Computed values

gaseous AlMe2(NEtMe) (name: (ethylmethylamido)dimethylaluminium) was studied in r2SCAN-D4//ωB97X-D3(BJ) (remark: this method's mean absolute error is over its lab check's limit), where its vertical IP equals 7.85 eV.
an unsupported (011) nanosheet comprising 7 cationic layers of m-HfO2 (P21/c) (bare surfaces) was studied in r2SCAN+rVV10 (remark: not checked against measurements), where its diagonal component of the surface stress tensor along the 5.09 Å cell edge (tension positive) equals -0.56 N/m, its tension-positive surface stress at right angles to the cell's 5.09 Å side equals 3.97 N/m and its unsigned shear surface stress along the cell's 5.09 Å side equals 0.08 N/m.
dissociative ionization of gaseous VOBr into VO + Br⁺ + 2 e⁻ by electron impact was studied in CCSD(T)//ωB97X-D3(BJ) (remark: not checked against measurements; some of this molecule's thresholds have a large triples correction), where its 0 K thermochemical limit for the reaction equals 15.51 eV.
the gas-phase dissociation Cu(thd)⁻ → Cu⁻ + thd (thd: 2,2,6,6-tetramethyl-3,5-heptanedionato) was studied in ωB97M-V//ωB97X-D3(BJ) (remark: not checked against measurements), where its D(0 K) equals 2.78 eV.